Computed values

- RuVO4(100) surface in Cmmm, 6.5-Å-thick slab: DFT (PBE) electronic DOS in a window of about ±0.2 eV centered on the Fermi energy 0.468 states/eV per atom
- MgTiB4 in P6/mmm, (11-20) surface, 9.0 Å film: DFT (PBEsol) electronic DOS in a window of about ±0.2 eV centered on the Fermi energy 0.327 states/eV per atom